Calculated properties

ZrSi$_{3}$C$_{2}$Ge$_{2}$ (space group R3m), at a pressure of 4 GPa by GFN1-xTB (tight binding) → density of states within about 0.2 eV of the Fermi level 0.576 states/eV per atom
CuCdS$_{2}$ (space group P$\bar{4}$m2), at a pressure of 4 GPa by DFT-PBE → density of states within about 0.2 eV of the Fermi level 0.734 states/eV per atom, mean Fermi velocity 3.146 10⁵ m/s